{"formula": "trigonal Sn₂Zn₂LaBa", "sg": "No. 164", "xc": "PET-OMat-S (machine-learned potential)", "lowest optical phonon frequency at Γ (imaginary shown as negative) [1/cm]": 61.14}
{"formula": "β-MoB", "case": "+1.2% equibiaxial strain in (100)", "xc": "HSEsol", "lowest optical phonon frequency at Γ (imaginary shown as negative) [1/cm]": 207.9}
{"formula": "tetragonal HgZnZr₂Sc₈", "sg": "No. 139", "case": "-2% [110] uniaxial strain", "xc": "PBEsol", "lowest optical phonon frequency at Γ (imaginary shown as negative) [1/cm]": 60.11}
{"formula": "InGa3P3As", "sg": "Amm2", "case": "-0.5% uniaxial strain along [001]", "xc": "GFN1-xTB (tight binding)", "lowest optical phonon frequency at Γ (imaginary shown as negative) [1/cm]": 49.36}
{"formula": "TaCu3", "sg": "P-6m2", "xc": "EAM (force field)", "lowest optical phonon frequency at Γ (imaginary shown as negative) [1/cm]": 50.03}
{"formula": "tetragonal Al₂TeSe₄", "sg": "No. 87", "xc": "PET-MAD-S 1.6 (machine-learned potential)", "lowest optical phonon frequency at Γ (imaginary shown as negative) [1/cm]": 97.40, "isotropic average of the lattice thermal conductivity tensor at room temperature [W m⁻¹ K⁻¹]": 4.427, "lattice contribution to the thermal conductivity normal to the c axis at room temperature [W m⁻¹ K⁻¹]": 3.802, "lattice thermal conductivity parallel to c (300 K) [W m⁻¹ K⁻¹]": 5.676, "mean κ_lat of the monoisotopic crystal at room temperature [W m⁻¹ K⁻¹]": 4.542}
{"formula": "cubic TiBa₂GeO₆", "sg": "No. 225", "xc": "r2SCAN", "lowest optical phonon frequency at Γ (imaginary shown as negative) [1/cm]": 145.1}
{"formula": "rhombohedral Bi₂Sr₃Se₆", "sg": "No. 166", "case": "-1% [11̄00] uniaxial strain", "xc": "rVV10", "lowest optical phonon frequency at Γ (imaginary shown as negative) [1/cm]": 23.93}